| Crystal | Theory | Remark | Result |
|---|---|---|---|
| a-GeSbTeSe (atomic ratio Ge:Sb:Te:Se = 28:13:53:6) | r2SCAN with HSE06's shift | a learned potential made the glass | n at 1550 nm 4.691 |
| a-Zr–La–O–N (31.8 at.% Zr, 7 at.% La, 35.5 at.% O and 25.7 at.% N) | r2SCAN+rVV10 | a learned potential made the glass | specific heat capacity in the harmonic approximation at 100 K 0.167 kJ/(kg K); specific heat capacity in the harmonic approximation at 150 K 0.254 kJ/(kg K); specific heat capacity in the harmonic approximation at 200 K 0.320 kJ/(kg K); specific heat capacity in the harmonic approximation at 250 K 0.368 kJ/(kg K); specific heat capacity in the harmonic approximation at room temperature 0.402 kJ/(kg K); specific heat capacity in the harmonic approximation at 400 K 0.445 kJ/(kg K) |
| a-Si:H (88 at.% Si and 12 at.% H, 2.099 g/cm3) | r2SCAN+rVV10 | a learned potential made the glass | scalar pressure P -0.6 GPa |
| a-Mo7B3 | r2SCAN meta-GGA | a learned potential made the glass | specific heat capacity in the harmonic approximation at 100 K 0.156 kJ/(kg K); specific heat capacity in the harmonic approximation at 150 K 0.215 kJ/(kg K); specific heat capacity in the harmonic approximation at 200 K 0.252 kJ/(kg K); specific heat capacity in the harmonic approximation at 250 K 0.278 kJ/(kg K); specific heat capacity in the harmonic approximation at room temperature 0.296 kJ/(kg K); specific heat capacity in the harmonic approximation at 400 K 0.317 kJ/(kg K) |